Computed values

When UFe4P12 (space group Im-3) is calculated with DFT-r2SCAN, the absolute value of the spin moment μS at the U site (SOC included) is 1.78 Bohr magnetons and the spin contribution to the total magnetic moment with SOC is 1.91 μB per formula unit.